Formula	Space group	Functional	First-neighbor distance r(Cu–F) [Å]	First-neighbor distance r(Pd–F) [Å]	First-neighbor distance r(Ba–F) [Å]
Pd2CuBaF8	#2	r²SCAN+U	1.88	1.96	2.61